Simulation summary

V2Sb (I4/mmm) by r2SCAN -> volume 18.3 Å³ per atom
Co2SiB2 (Cmmm) by r2SCAN -> volume 8.4 Å³ per atom